Computed values

Formula & Symmetry & Method & Net moment [μB/atom] \\
\hline
Cu$_{2}$O$_{7}$Sr$_{2}$TlY & Pmm2, orthorhombic & r2SCAN meta-GGA & 0.00 \\
YMnTe3 & P21/m & r2SCAN+rVV10 & 0.80 \\
AsBaFRh & P4/nmm, tetragonal & r2SCAN meta-GGA & 0.10 \\
EuKTe$_{3}$Zn & Cmcm, orthorhombic & r2SCAN+rVV10 & 0.00 \\
BaLaMnO$_{4}$ & I4mm, tetragonal & r2SCAN+U & 0.57 \\
Fe$_{9}$Ge$_{4}$La & I4/mcm, tetragonal & r2SCAN meta-GGA & 1.71 \\
Fe$_{2}$InLa$_{2}$ & P4/mbm, tetragonal & r2SCAN meta-GGA & 0.79 \\
Ce$_{3}$O$_{3}$S$_{2}$ & Pnma, orthorhombic & r2SCAN meta-GGA & 0.25 \\